Within DFT-PBEsol, ordered In0.625Sc0.375N (space group Cmm2) is found to have a mean atomic volume of 15.0 Å³ per atom.